{"compound": "InGaZnO₄ in a low-density amorphous state at 4.75 g/cm³", "system": "O atom (bonded to 1 In, 1 Ga and 2 Zn at 1.86 to 2.32 Å), melt-quench model no. 8, without defects", "method": "HSE06 on r2SCAN geometries", "remark": "such values missed their lab check; a learned potential made the glass", "quadrupole coupling C_Q of ¹⁷O [MHz]": -2.27}